SnSi3(001) surface in Cmcm, H-capped slab of thickness 8.0 Å by HSE06@PBE -> electron affinity 3.23 eV
rock-salt ScN in Fm-3m, (001) surface, 9.0 Å film by DFT (r2SCAN) -> electron affinity 3.23 eV